First-principles data

r2SCAN meta-GGA run on ThLaN2 (P4/mmm) finished: net magnetization = 0.00 μB/atom
r2SCAN+rVV10 run on PbSb2O6-type strontium metaantimonate finished: net magnetization = 0.00 μB/atom
r2SCAN meta-GGA run on Cu2Ni5 (Immm) finished: net magnetization = 0.45 μB/atom
r2SCAN+rVV10 run on KAuF6 (potassium hexafluoroaurate) (R-3m) finished: net magnetization = 0.00 μB/atom
r2SCAN meta-GGA run on ZnIr2B2 (I4/mmm) finished: net magnetization = 0.00 μB/atom
r2SCAN meta-GGA run on Ta5As4 (I4/m) finished: net magnetization = 0.00 μB/atom
r2SCAN meta-GGA run on NiLaP (I41md) finished: net magnetization = 0.00 μB/atom
HSE06+D3 run on defect chalcopyrite cadmium thioaluminate finished: net magnetization = 0.00 μB/atom
r2SCAN meta-GGA run on AsOCl (arsenic oxychloride) (P21/c) finished: net magnetization = 0.00 μB/atom
DFT (PBE) run on Pb2Rh2Ba (I4/mmm) finished: net magnetization = 0.00 μB/atom
r2SCAN+rVV10 run on TlRuSc2 (P4/mmm) finished: net magnetization = 0.00 μB/atom
r2SCAN meta-GGA run on SrAl2S4 (I4/m) finished: net magnetization = 0.00 μB/atom
DFT (PBE) run on Au2SrGe2 (I4/mmm) finished: net magnetization = 0.00 μB/atom
r2SCAN meta-GGA run on SrZrF6 (strontium hexafluorozirconate) (R-3m) finished: net magnetization = 0.00 μB/atom
r2SCAN+U run on NiBaKF7 (P21/m) finished: net magnetization = 0.00 μB/atom
r2SCAN meta-GGA run on Tl4CdPt3Cs2 (P63/mmc) finished: net magnetization = 0.00 μB/atom